Simulation summary

compound  functional  remark  electronic reaction energy [eV]  reaction free energy with each gas at 1 bar (200 °C) [eV]  reaction free energy with each gas at 1 bar (300 °C) [eV]  reaction free energy with each gas at 1 bar (400 °C) [eV]
balanced reaction RuO4(g) + 8 HCOOH(g) ⟶ Ru(s) + 4 H2O(g) + 4 H2(g) + 8 CO2(g)  optB88-vdW//rev-vdW-DF2  this method missed its lab check, putting depositions too far uphill  -6.36  -11.10  -11.93  -12.76